Simulation summary

rev-vdW-DF2 predicts that orthorhombic AlB2N3 [No. 63] (remark: doubtful) has a hole eff. mass (directional harmonic avg.) of 1.090 m_0. DFT (PBE) gives trigonal BaGeMoO6 [No. 149] a Voigt–Reuss–Hill shear modulus of 34.49 GPa, a polycrystalline Young's modulus (Hill) of 91.89 GPa, a C11 of 191.9 GPa, a C12 of 105.4 GPa and a C13 of 46.89 GPa. SevenNet-0 (machine-learned potential) gives Pb7S4Se3 [R-3m] (-3% uniaxial strain along [11-20]) a strain energy of 3.367 meV atom⁻¹ and a tension-positive uniaxial stress of -1.268 GPa. rev-vdW-DF2 gives hexagonal TaSSe [No. 186] (at 1 GPa) a volume per atom of 20.4 Å3/atom. PET-OMat-S (machine-learned potential) predicts that monoclinic ordered Mg0.125Zn0.875O [No. 6] (+0.8% biaxial strain in the (010) plane) has a strain energy of 0.920 meV atom⁻¹ and a ⟨σ_∥⟩ (tension positive) of 1.511 GPa. DFT (PBEsol) gives a sheet of TiSnSSe3 a near-Fermi-level density of states (DOS, window half-width ≈ 0.2 eV) of 0.193 states/eV per atom. PET-MAD-S 1.6 (machine-learned potential) predicts that monoclinic ordered Sn0.25Ge0.375Si0.375 [No. 8] (-2.4% uniaxial strain along [100]) has a strain energy of 4.975 meV atom⁻¹ and a tension-positive uniaxial stress of -2.724 GPa. DFT (r2SCAN) gives tetragonal Li2ClF [No. 123] a calculated minimum direct energy gap of 7.312 eV.